Computed values

crystal; space group; case; theory; remark; ω_harm [cm^-1]
β-Ga2O3; C2/m; Si on Ga's site, charge +1, at a 4-fold site of Ga, Cs symmetry, local vibrational mode: the 3rd highest of 4; RPBE at r2SCAN's lattice; "its lab check passed, but had no case like this; may lie within the host's longitudinal optical band"; 845